Zr in place of one Si atom 5.1 Å below the Si-terminated PtSi(011) surface, axes b < a < c / RPBE on rescaled rev-vdW-DF2 geometries (remark: the same calculation in rev-vdW-DF2 missed its lab check on pure metals) / formation energy of substitutional Zr on the Si site (referenced to the elemental solids): 0.29 eV
Sb_Ti in C49-TiSi2(021) (Si termination, site depth 4.5 Å), b the longest axis and a the shortest / BEEF-vdW on rescaled rev-vdW-DF2 geometries (remark: the same calculation in rev-vdW-DF2 missed its lab check on pure metals; the real surface would probably be partly covered by its own adatoms; metastable, as a structure with a displaced host atom lies over 1 eV lower) / E_form(Sb_Ti) with respect to SbH3(g) − 3/2 H2(g) and solid Ti: 4.38 eV
Si on one Ti site at a depth of 3.1 Å in Si/Ti-terminated TiSi(210), lattice constants b < c < a, Si shifts off the site in the relaxed structure / r²SCAN+rVV10 on rescaled rev-vdW-DF2 geometries (remark: the same calculation in rev-vdW-DF2 missed its lab check on pure metals; a host atom moved far off its site) / formation energy of substitutional Si on the Ti site (referenced to the elemental solids): 3.54 eV / ΔE_seg (this site minus the equivalent site at 5.1 Å depth): -0.77 eV
Sc_Si antisite 2.1 Å below the Sc-terminated ScSi(010) surface, in the c < a < b setting, Sc leaves the lattice site during relaxation / BEEF-vdW on rescaled rev-vdW-DF2 geometries (remark: the same calculation in rev-vdW-DF2 missed its lab check on pure metals; a host atom moved far off its site) / formation energy of substitutional Sc on the Si site (referenced to the elemental solids): 2.88 eV